DFT results

[r²SCAN] Mn4Zn3Ga (Im-3m): calculated E_g = 0.0 eV
[r²SCAN] NaNb6Se8 (#147): bulk elastic modulus = 84 GPa